First-principles data

Calculations on the reaction Fe(CH3COO)2* → Fe(CH3COO)2(g) at the added Fe atom (originally bonded to 4 Fe) on Fe(110) with an adatom (1.44 nm² cell) with r²SCAN+rVV10 (remark: not checked against measurements; a state may be metastable; its electronic state is in doubt) yield a desorption energy of the etch product of 4.56 eV. Calculations on an O atom (bonded to 1 In and 2 Ga; 3.48 Å from the defect) at interstitial H (charge +1; as a hydroxyl; nearest metals In at 2.5 Å, In at 2.6 Å, Ga at 2.9 Å, In at 3.2 Å and In at 3.5 Å) in InGaZnO4 (amorphous, low density, 5.53 g/cm³) with r²SCAN (remark: not checked against measurements; a learned potential made the glass; without the cell's charged background, about 0.2 eV higher per unit of positive charge; with the core hole its sign may differ) yield an initial-state O 1s binding-energy shift (relative to its element's mean in the defect-free film) of 0.91 eV and an initial-state O 1s binding-energy shift (relative to the same atom without the defect) of 0.07 eV. With rev-vdW-DF2, we obtain for the reaction Ru(cymene)(chd)* + O* → Ru(cyclo[CH2CHCHCHCHCH])(cymene)* + OH* on Ru(0001) precovered with 5.0 O per nm² (1.59 nm² cell, chd: 1,3-cyclohexadiene, cymene: p-cymene) a C-H distance in the transition state (breaking bond) of 1.39 Å, a H-O distance in the transition state (forming bond) of 1.24 Å, a magnitude of the transition state's imaginary frequency (rigid slab) of 1469 cm-1, a net Bader charge on the adsorbate in the transition state of 0.02 e and a zero-point correction to the forward barrier of -0.13 eV. Calculations on an N atom (bonded to 2 H and C, and to Ta of the surface) of intact adsorbed aniline on bare Ta(110) (coverage 0.81 per nm²) with r²SCAN ΔSCF on r²SCAN+rVV10 geometries (remark: not checked against measurements) yield a core-level N 1s binding-energy shift (relative to N bonded to 2 H and C in gaseous aniline, after adding the adsorbate-free surface's work function) of 0.41 eV, an initial-state part of the N 1s shift (relative to N bonded to 2 H and C in gaseous aniline, after adding the adsorbate-free surface's work function) of 3.07 eV and a final-state (screening) part of the N 1s shift (relative to N bonded to 2 H and C in gaseous aniline, after adding the adsorbate-free surface's work function) of -2.66 eV.